First-principles data

compound & symmetry & case & method & remark & result \\
\hline
Hf(HBr)(NH$_{2}$)Br$_{3}$ adsorbate on the Hf/N-terminated HfN(100) facet & - & - & rev-vdW-DF2 & - & Hf-N bond length within the adsorbate 2.20 Å; N-H bond length within the adsorbate 1.03 Å \\
Al2Ti & Cmmm & interstitial N next to a vacancy of Ti, with the a axis shorter than b & RPBE + defect scattering theory & not checked against measurements & residual resistivity in the dilute limit (averaged over directions) 58.2 μΩ cm per at.% \\
the aqueous conversion of [Hg(C3H4N2)2(H2O)2]²⁺ (roughly seesaw, singlet, ligand bound by 2 ring N, protonated at ring N ×2) to [Hg(C3H4N2)2(H2O)]²⁺ (T-shaped, singlet, ligand bound by 2 ring N, protonated at ring N ×2) & - & balanced by liquid water; ligand, in any protonation state: imidazole & PBE0-D3(BJ)/SMD//B3LYP-D4 with no outer waters & not checked against measurements & standard Gibbs energy change at 25 °C -6.2 kJ/mol \\
InGaZnO$_{4}$ & P2/m, monoclinic & complex of a Li substitutional on Zn and an Al substitutional on Ga, ordered cation arrangement, net magnetization 2 μB (q = +1), 1 μB (q = 0) & DD-r2SCAN & the pair isn't bound at some charges & mass-weighted displacement ΔQ between the charge states (+1/0) 2.94 amu^½ Å; largest displacement of an atom between the charge states (+1/0) 0.17 Å \\
Ir(C2H4)2Cp adsorbed on Ir(211) precovered with 7.7 O per nm² & - & 1.82 nm² cell & optB88-vdW//rev-vdW-DF2 & the same calculation in rev-vdW-DF2 missed its lab check on clean surfaces; it binds differently on the clean surface & change in adsorption energy from the clean surface (positive if weaker) 2.55 eV \\
the aqueous cleavage of the Si-O bond of Si(OH)3-OHf(OH)3 (a cluster model of a silicate of Hf) by H3PO4 & - & 3 further explicit waters, etchant at 1 mol/L, associative path & PBE0-D3(BJ)/SMD//B3LYP-D4 & this method missed its lab check; the metal has fewer neighbors than in many solids, so may react far more easily than its film; the metal may hold too few waters; forms with a further bridge, which can be much lower, were left out & Gibbs energy barrier at 25 °C (largest rise from the reactants or any minimum reached first) 82.7 kJ/mol; log10 of the Eyring rate per bond in s⁻¹ (25 °C, 1 mol/L of etchant) -1.7 \\
c-Si & - & complex of an interstitial Cr atom and a substitutional Al dopant, charge +1, Cs but nearly C3v symmetry, atom: the defect's Al, with 4 Si and 1 Cr as neighbours & HSE06 at r2SCAN's lattice & - & single-atom (Einstein) wavenumber (stiffest axis, with all other atoms held, 64-site cell, one k-point) 449 cm-1 \\
In-Ga-O in the amorphous phase (In:Ga at. ratio 1:2) & - & O atom (neighbours Ga at 1.87 Å (which has 5 O), Ga at 2.10 Å (5 O), In at 2.14 Å (6 O), In at 2.26 Å (5 O); 2.49 Å from the defect) at an O vacancy with one H 2.3 Å away (charge -1; as H on metal; the missing O was bonded to 1 In and 3 Ga; the metals nearest to the vacant site are Ga at 1.6 Å, Ga at 1.7 Å, Ga at 2.3 Å, In at 2.7 Å and Ga at 3.3 Å) & DFT-r2SCAN & not checked against measurements; a learned potential made the glass; metals trap two of the electrons, and in HSE06 such forms are almost never as stable as charge +1; without the cell's charged background, about 0.2 eV higher per unit of positive charge; with the core hole its sign may differ & initial-state O 1s binding-energy shift (relative to its element's mean in the defect-free film) -0.73 eV; initial-state O 1s binding-energy shift (relative to the same atom without the defect) -0.60 eV \\
SnO$_{2}$ in the amorphous state & - & reaction Sn-O + NH3 → Sn-NH2 + H-O of one molecule with one Sn-O bond, one scissile bond of 2.05 Å selected for a low-lying transition state, with 5 O around the target Sn and 3 Sn around the leaving O, whose other bonds are at 106° and 126° to it & rev-vdW-DF2 on r2SCAN+rVV10 geometries & not checked against measurements; a learned potential made the glass; other bonds change too; the search is unsure in glasses with a metal & energy of the molecule beside the bond before it reacts (relative to the free gas and the empty glass) 0.08 eV \\
breaking of the Si-N bond of the SiN_x model cluster Si(OH)$_{2}$F-NHSiH$_{3}$ by the H$_{3}$PO$_{4}$/H$_{3}$O⁺ pair in water & - & 3 extra explicit H2O, [preassociated etchant] = 1 M, associative mechanism & r2SCAN-D4/SMD//B3LYP-D4 & this method missed its lab check & Gibbs energy of the reactant complex relative to the separated reactants (25 °C) 20.3 kJ/mol; Gibbs energy of the first transition state relative to the separated reactants (Si-O forms, 25 °C) 29.0 kJ/mol; Gibbs energy of the intermediate relative to the separated reactants (adduct, 25 °C) 5.9 kJ/mol; Gibbs energy of the second transition state relative to the separated reactants (Si-N breaks and 2 H transfers, 25 °C) 18.9 kJ/mol; Gibbs energy of the product complex relative to the separated reactants (25 °C) -41.5 kJ/mol \\
bare Pt(111) & - & surface Pt atom (bonded to 9 Pt, and to Zn of the adsorbate; level with the adsorbate-free surface's top heavy atom; one of 3 alike) beside the adsorbed product of the step ZnEt2 → ZnEt* + Et*, coverage 0.94 per nm² & PBEsol ΔSCF on r2SCAN+rVV10 geometries & its lab check passed, but had no case like this; the program warned about the relaxation's electronic state; the product may have lower forms & core-level Pt 4f7/2 binding energy (from the Fermi level, calibrated to one measured line) 70.85 eV; core-level Pt 4f7/2 binding-energy shift (relative to the substrate's own line) -0.21 eV \\
zinc-blende GaP & F-43m & Si on Ga's site next to a vacancy of P, charge -1, spin 1/2, about C1 symmetry, nucleus: P with 4 Ga at 2.35 to 2.41 Å, 2.41 Å from the atom with the most spin & r2SCAN on HSE06 geometries & a lower, rearranged state exists & net spin on the atom (in its Voronoi cell) 0.070 electrons \\
the aqueous cleavage of the Si-N bond of SiF2-NH in the ring SiF2NH(SiH2NH) (a cluster model of silicon nitride) by acid hydrolysis with H3O⁺ & - & 3 further explicit waters, etchant at 1 mol/L, an alternative to the lowest path found, associative path & LC-ωPBE-D3(BJ)/SMD//B3LYP-D4 & this method missed its lab check; the vibrations don't confirm a saddle; ωB97M-V's Si-N barriers are far below those from measured etch rates & Gibbs energy barrier at 25 °C (largest rise from the reactants or any minimum reached first) 45.8 kJ/mol \\
antipolar orthorhombic (Pbca) ZrO2 with Y on 3.12% of the cation sites and V on 3.12% of the cation sites & - & stress-free, one quasi-random Zr30YVO64 cell & DFT-PBEsol & not checked against measurements & energy relative to the polar Pca21 phase -5.1 meV per formula unit \\
Ga-Zn-O in the amorphous phase (Ga:Zn at. ratio 5:1) & - & O atom (neighbours Ga at 1.78 Å (which has 4 O), Ga at 1.83 Å (6 O); 3.28 Å from the defect) at an O vacancy holding one H (charge +1; as H on metal; the missing O was bonded to 3 Ga; nearest metals Ga at 1.6 Å, Ga at 1.9 Å, Ga at 3.0 Å, Ga at 3.2 Å and Ga at 3.6 Å) & DFT-r2SCAN & not checked against measurements; a learned potential made the glass; includes a lasting rearrangement of the glass; without the cell's charged background, about 0.2 eV higher per unit of positive charge; with the core hole its sign may differ & initial-state O 1s binding-energy shift (relative to its element's mean in the defect-free film) -1.22 eV; initial-state O 1s binding-energy shift (relative to the same atom without the defect) -1.24 eV \\
zinc-blende BP & - & interstitial Al atom, defect charge +2, spin magnetic moment 1 μ$_{B}$ & DFT-PBEsol & from a small supercell, whose images affect the defect strongly; sensitive to a small gap between the defect's levels & on-site force constant of Al (in any direction) 19.3 eV/Å² \\